DFT results

We ran MACE-MPA-0 (machine-learned potential) on Ta3Nb5 (space group R32) and found that its incompressibility is 184 GPa. When TiWInC (titanium tungsten indium carbide) (space group P6₃mc) is calculated with DFT-HSE06, the incompressibility is 177 GPa. We ran PET-MAD-S 1.6 (machine-learned potential) on CsNa₂NbO₄ (cesium sodium niobium oxide) (space group I4̄2m) and found that its incompressibility is 43 GPa. We ran PET-OMat-S (machine-learned potential) on Ca₂CdZnSe₄ (calcium cadmium zinc selenide) (space group I4̄2m) and found that its incompressibility is 39 GPa. When Ti₃TaAl₂C₂ (titanium tantalum aluminum carbide) (space group P3̄m1) is calculated with PET-MAD-S 1.6 (machine-learned potential), the incompressibility is 143 GPa. We ran PET-MAD-S 1.6 (machine-learned potential) on K₂GeBr₄ (space group I4/mmm) and found that its incompressibility is 19 GPa. When Hg₃Zn₂Se₂Te₃ (space group Imm2) is calculated with PET-OMat-S (machine-learned potential), the incompressibility is 41 GPa. When ScYAl₂O₆ (scandium yttrium aluminum oxide) (space group P3̄m1) is calculated with DFT-PBEsol, the incompressibility is 195 GPa. When CoMn (space group P4/mmm) (on the lattice of IrMn) is calculated with DFT-r2SCAN (remark: doubtful), the incompressibility is 66 GPa. We ran PET-OMat-S (machine-learned potential) on NbVB2 (space group P-1) and found that its incompressibility is 256 GPa. When HfZr₂S₆ (hafnium zirconium sulfide) (space group P3̄1m) (using the HfTi₂S₆ cell parameters) is calculated with r2SCAN+D3(BJ), the incompressibility is 66 GPa. We ran DFT-PBEsol on Li₃CoC₄ (lithium cobalt carbide) (space group Immm) and found that its incompressibility is 72 GPa. When intermetallic MgYCu₂ (space group P6₃/mmc) is calculated with SevenNet-0 (machine-learned potential), the incompressibility is 75 GPa. We ran PET-MAD-S 1.6 (machine-learned potential) on IrInS4 (space group P2/m) and found that its incompressibility is 59 GPa. When La₃AsOS₂ (space group C2/m) is calculated with MACE-MPA-0+D3(BJ) (machine-learned potential), the incompressibility is 67 GPa. We ran DFT-r2SCAN on intermetallic Sr₄Hg₃Ga (space group Pmm2) and found that its incompressibility is 29 GPa.